Formula & Symmetry & Functional & Remark & Result \\
\hline
Cmcm SnSe(010) contacted by Pnma TiSi(210) & - & r2SCAN+rVV10 with HSE06 band edges & this method failed a lab check: a barrier's change between two metals on one substrate & n-type Schottky barrier height 0.0260 eV; p-type Schottky barrier height 0.463 eV \\
Pbcn AlTaO4(001) on top of I-4 InPS4(100) & - & r2SCAN+rVV10 & - & W_sep 0.252 J m-2; d_min (film–substrate) 2.17 Å; dipole potential step across the interface -0.0319 eV \\
Pnma Ni2Si(001) on top of Pnma Sr2Ge(100) & - & r2SCAN+rVV10 & this method failed a lab check: work of separation & W_sep 1.84 J m-2 \\
Fd-3m ZnGa2O4(110) on top of Fd-3m C(110), coincidence cell 2 & - & r2SCAN+rVV10 & - & d_min (film–substrate) 1.42 Å \\
Pb3Ir on top of amorphous SiO2 & - & r²SCAN & a learned potential made the glass & metal gate effective work function 3.95 eV; workfunction of the detached gate metal 3.85 eV; unrelaxed work of separation 0.123 J m-2 \\
monolayer Ca(OH)2 stacked on monolayer PtSe2 & - & HSE06 with r2SCAN's spin-orbit shift & - & calculated energy gap of PtSe2 1.74 eV; calculated energy gap of Ca(OH)2 5.13 eV \\
monoclinic GaFeMn4 & C2/m & r²SCAN & - & maximum local magnetic moment 3.43 Bohr magnetons; saturation magnetic polarisation J_s 0.00 T; abs(P(E_F)) 0.00 %; E(lowest non-FM order) − E(FM) -170 meV per magnetic atom \\
P63/mmc C(0001) on top of P212121 BaSiO3(001) & - & r2SCAN+rVV10 & - & d_min (film–substrate) 2.95 Å; dipole potential step across the interface -0.0908 eV \\
Fm-3m Ag(100) on top of P4/mmm Ba2Nb5O9(001) & - & r2SCAN+rVV10 & - & W_sep 1.18 J m-2; d_min (film–substrate) 2.53 Å; contact potential V_c 1.27 eV \\
P-1 HfZrO4(101) [baddeleyite (-101)] on top of P21/c As2Se3(010) & - & r2SCAN+rVV10 & - & W_sep 0.620 J m-2; d_min (film–substrate) 1.87 Å; dipole potential step across the interface -0.674 eV \\
monolayer WSi2N4 stacked on monolayer MgPSe3 & - & r2SCAN+rVV10 with HSE06 band edges & this method failed a lab check: barrier for holes & VBO (MgPSe3 relative to WSi2N4) -0.855 eV \\
In on top of amorphous ZrO2 & - & r²SCAN & a learned potential made the glass & workfunction of the detached gate metal 3.93 eV; unrelaxed work of separation 0.349 J m-2 \\